Computed values

MoOBr + Br⁺ dissociation channel of isolated MoOBr2⁺ by ωB97M-V//ωB97X-D3(BJ) (remark: not checked against measurements) → dissociation energy at 0 K 6.29 eV
CaPdIn4 (space group Cmcm, No. 63), r2SCAN-relaxed structure, a < c < b by r²SCAN → ballistic conductance per area (across the (111) plane) 0.498 ×10¹⁵ S/m²
HfO2, recoiling O atom, monoclinic baddeleyite structure, axes a < b < c, β = 99°, bonded to 3 Hf, 192-atom cell at 0 K, kicked along [-1 -0.35 0.36], 68° from pointing at a bonded neighbour, on a line that passes 0.8 Å from the Hf atom 3.5 Å ahead, one trajectory after a recoil of 35.7 eV by HSE06 on r2SCAN geometries (remark: not checked against measurements) → energy stored in the relaxed damage 5.21 eV
CaF2-type CoSi2, Pt–vacancy defect pair (Pt_Co–V_Co), most stable configuration on the diffusion path by RPBE (remark: a rival form or path lies close; not checked against measurements) → relaxation volume 3.9 Å³
Si(110) surface with its remaining dangling bonds terminated by H, reaction C2H2(g) → C2H2* (addition to dangling bonds; one C atom bonds to each site) at two top atoms that surface each other across a trough (bare Ge and bare Ge), periodic surface cell, 1.25 nm² by rev-vdW-DF2//r2SCAN+rVV10 (remark: r2SCAN+rVV10 missed its lab check on barriers; a lower path may exist) → activation barrier (from the adsorbed state) 0.07 eV, transition-state energy (relative to the separated reactants) -0.07 eV, reverse barrier 2.06 eV, overall barrier (largest rise from any state to a later one) 0.07 eV
SiO2 on the polar faces of 4H-SiC (model 4), C atom (bonded to 1 C at 1.57 Å and 3 Si at 1.92 to 1.95 Å; 1.6 Å from the defect's centre; 1.3 Å into the 4H-SiC from the interface at the Si face (0001) of 4H-SiC) at a C dangling bond (backed by three C, a C on a Si site of the top layer) (charge 0; spin moment 1 μB; 1.1 Å into the 4H-SiC from the interface at the Si face (0001) of 4H-SiC) in a stack by r2SCAN ΔSCF on HSE06 geometries (remark: atoms' shifts narrowly missed their lab check; one small model of the interface; the mean of any spin-split line) → core-level C 1s binding-energy shift (relative to the same atom without the defect) 0.14 eV
Ge, substitutional O impurity (O_Ge), defect charge -2, off-center O resembling an interstitial next to a vacancy, scattering by free carriers excluded, 1e20 defects per cm³, at 300 K within the RTA by PBEsol (partly with r2SCAN force constants) + T-matrix and Boltzmann transport (remark: the same calculation in r2SCAN missed its lab check on dopants that give free carriers; rough, as its electronic state depends on the k-points; the host's gap nearly or wholly closes in this functional; rough, as it relaxed to another structure than r2SCAN's; that move may be an artifact of one k-point; rough, as its distortion may be an artifact of one k-point) → phonon frequency (below which 50% of the heat is carried) 0.80 THz, phonon mean free path (below which 50% of the heat is carried) 290 nm
single Co atom on freestanding 1T-PtSe2 monolayer with two Se vacancies at nearest sites on opposite faces by HSE06+rVV10 on r2SCAN+rVV10 geometries (remark: not checked against measurements; leaving the opening costs more) → barrier to pass through the sheet from where it lands 0.74 eV
dissociative electron ionisation of an isolated SbO2F molecule into SbO2⁺, atomic fluorine and 2 outgoing electrons by PBE0-D3(BJ)//ωB97X-D3(BJ) (remark: not checked against measurements; a ground state's spin is unsure) → thermochemical threshold energy at 0 K 13.49 eV
the aqueous conversion of [Cu(HSO4)(H2O)5]⁺ (octahedral, doublet, ligand bound by 1 sulfuryl O, protonated at sulfuryl O) to [Cu(HSO4)(H2O)4]⁺ (square pyramidal, doublet, ligand bound by 1 sulfuryl O, protonated at sulfuryl O), balanced by liquid water; ligand, in any protonation state: sulfate by ωB97M-V/SMD//B3LYP-D4 with no outer waters (remark: not checked against measurements) → standard Gibbs energy change at 25 °C 10.6 kJ/mol
wurtzite BeO, stress-free by GGA-PBEsol (remark: not checked against measurements; the rock-salt cell is probably only metastable; the wurtzite cell's phonons weren't tested) → energy relative to the rock-salt phase -853.3 meV per formula unit
the gas-phase dissociative electron attachment e⁻ + SnCl3(O2CH) → SnCl2(O2CH)⁻ (rearranged) + Cl by PBE0-D3(BJ)//ωB97X-D3(BJ) (remark: not checked against measurements) → thermochemical threshold energy at 0 K -0.47 eV
one N atom replacing one O atom in amorphous In-Ga oxide (In:Ga atomic ratio 3:1), at an O site with original In–O bond lengths of 2.14, 2.19 and 2.28 Å by DD-PBE0 (remark: a learned potential made the glass; not checked against measurements, and a related check on crystals missed; one site in one model) → transition level below conduction band (+1/-1) 0.60 eV, transition level above valence band (+1/-1) 2.51 eV
amorphous InGaZnO4 of low density (4.75 g/cm³), O atom (bonded to 1 In and 2 Ga; 3.68 Å from the defect) at interstitial H (charge +1; as a hydroxyl; nearest metals Zn at 2.4 Å, Ga at 2.5 Å, Zn at 2.7 Å, Zn at 3.3 Å and Zn at 3.3 Å) by LAK on r2SCAN geometries (remark: such values missed their lab check; a learned potential made the glass; includes a lasting rearrangement of the glass) → quadrupole coupling C_Q of ¹⁷O 5.69 MHz
clean (110) surface of RuAl, F atom (bonded to Ti, and to Ru of the surface) of intact adsorbed TiF4, coverage 1.00 × 10¹⁴ cm⁻² by RPBE ΔSCF on r2SCAN+rVV10 geometries (remark: not checked against measurements) → core-level F 1s binding-energy shift (relative to F bonded to Ti in gaseous TiF4, after adding the adsorbate-free surface's work function) -4.11 eV
reaction Cu(cod)* → Cu(cyclo[CCH2CH2CHCHCH2CH2CH])* + H* on Al-terminated θ-CuAl2(001), cod: 1,5-cyclooctadiene by RPBE//rev-vdW-DF2 (remark: this method puts whole depositions too far uphill; the surface itself rearranges) → reaction energy (each species adsorbed separately) 0.33 eV
dissociation of adsorbed H2O into adsorbed OH and H on Ru(10-15) by harmonic transition-state theory on r2SCAN+rVV10//rev-vdW-DF2 (remark: the same calculation in rev-vdW-DF2 missed its lab check on barriers) → log10 of the forward rate constant in s⁻¹ (200 °C) 8.4, log10 of the forward rate constant in s⁻¹ (300 °C) 9.0, log10 of the forward rate constant in s⁻¹ (400 °C) 9.5, log10 of the backward rate constant in s⁻¹ (300 °C, per site at unit coverages) 1.0, log10 of the reaction probability per collision from the gas (300 °C) 0.0
Si(110) surface with its remaining dangling bonds terminated by H, reaction SiHCl3(g) → SiHCl2* + Cl* (dissociative adsorption) at two bonded surface atoms (bare Si and bare Si), periodic surface cell, 1.25 nm² by transition-state theory on HSE06-D3(BJ)//r2SCAN+rVV10 (remark: r2SCAN+rVV10 missed its lab check on barriers) → log10 of the rate of crossing the barrier in s⁻¹ (from the gas at 1 Torr, per free site, 400 °C) 3.0, log10 of the rate of crossing the barrier in s⁻¹ (from the gas at 1 Torr, per free site, 600 °C) 2.6, log10 of the rate of crossing the barrier in s⁻¹ (from the gas at 1 Torr, per free site, 800 °C) 2.4, log10 of the rate of crossing the barrier in s⁻¹ (from the gas at 1 Torr, per free site, 1000 °C) 2.3, log10 of the rate constant of crossing the barrier in s⁻¹ (from the adsorbed state, 400 °C) 10.4, log10 of the rate constant of crossing the barrier in s⁻¹ (from the adsorbed state, 600 °C) 10.7
the gas-phase reaction Ru(C2H5)Cp(CO) + Si(CH3)(OSiH3)3 → Ru(Si(OSiH3)3)(C2H5)(CH3)Cp(CO), second reactant: a molecular model of a methyl; surface modeled: a low-k organosilicate by ωB97X-D3(BJ) → Hirshfeld charge on the Ru in the first reactant 0.29 e, Si-C distance (reacting bond in the second reactant) 1.84 Å, Si-C Mayer bond order (reacting bond in the second reactant) 1.22, Hirshfeld charge on the Si at the reaction site in the second reactant 0.57 e
RhAl (space group Pm-3m, No. 221), (111) surface, Rh atom 1.59 Å below the top atom on the Rh termination, 15.5 Å thick (1×1) slab with opposite Al and Rh terminations, cut between layers 0.86 Å apart and relaxed by r²SCAN → outward displacement from the bulk site -0.06 Å, lateral displacement from the bulk site 0.00 Å, Bader charge -1.64 e, shortest Rh-Al distance 2.498 Å
entrance-channel complex of the gas-phase WO2Cl2 + AlH3 → WH(O)2Cl + AlH2Cl exchange reaction, spin multiplicity 1 by ωB97X-D3(BJ) → Al-Cl distance (bond that the reaction forms) 4.14 Å, Al-Cl Mayer bond order (bond that the reaction forms) 0.00
aqueous cleavage of the Si-Si bond of SiH-Si across the dimer of a nine-atom cage cut from Si(100) and capped with H (a cluster model of silicon) by water, in neat water with 3 additional explicit waters, direct route without adduct formation by r2SCAN-D4/SMD//B3LYP-D4 (remark: this method missed its lab check) → Gibbs energy barrier at 25 °C (largest rise from the reactants or any minimum reached first) 91.8 kJ/mol, log10 of the Eyring rate per bond in s⁻¹ (25 °C, in pure water) -3.3
Cu at the Σ3 (112)[1-10] symmetric tilt grain boundary in fcc Ir, substituting for Ir, 1.38 solute atoms per nm² by PBEsol + SOC + Landauer transport (remark: the same calculation in r2SCAN missed its lab check on pure metals' clean boundaries; may not be converged) → specific resistance added to the clean boundary's 0.092 fΩ m², specific resistance 0.694 fΩ m², mean electron reflection probability 56.9 %, Landauer conductance per area 0.8197 ×10¹⁵ S/m²
gas-phase reaction RuCp(allyl)(CO) + NH3 → RuCp(NH2)(CO) + propene by CCSD(T)//PBE0-D3(BJ) (remark: not checked against measurements) → reaction enthalpy at 298 K 98.1 kJ/mol